PBEsol on HSE06 geometries run on amorphous SiO2 capped with amorphous Y2O3, mean line of the regular Si atoms inside the amorphous SiO2 in a stack (remark: one small model of the interface; the frozen core made Si's shifts 12% too large in test molecules) finished: standard deviation of the initial-state Si 2p core-level shift across atoms = 0.16 eV
PBEsol on HSE06 geometries run on HfO2/SiO2 on Si(001) (model 2), mean line of the regular Si atoms inside the amorphous SiO2 on the channel's lower face in a stack (remark: one small model of the interface; the frozen core made Si's shifts 12% too large in test molecules) finished: standard deviation of the initial-state Si 2p core-level shift across atoms = 0.31 eV
PBEsol on HSE06 geometries run on HfO2/SiO2 on Si0.5Ge0.5(001) pseudomorphically strained to Si, mean line of the regular Si atoms inside the amorphous SiO2 on the channel's upper face in a stack (remark: one small model of the interface; the alloy is an ordered stand-in; the frozen core made Si's shifts 12% too large in test molecules) finished: standard deviation of the initial-state Si 2p core-level shift across atoms = 0.22 eV
PBEsol on r2SCAN geometries run on Ru(0001)/a-SiO2/Ru(0001) stack with 1.1 extra O atoms per nm², mean line of the regular Si atoms 3 to 5.5 Å from the metal in the amorphous SiO2 in a stack (remark: one small model of the interface; the frozen core made Si's shifts 12% too large in test molecules) finished: standard deviation of the initial-state Si 2p core-level shift across atoms = 0.17 eV